Al6SbPAs4 [Cm, No. 8]; GW (G₀W₀@PBE); computed Eg: 1.79 eV